First-principles data

With r2SCAN, we obtain for PtMo2Se2Te4 (space group P-6m2) a density of states within about 0.2 eV of the Fermi level of 0.356 states/eV per atom.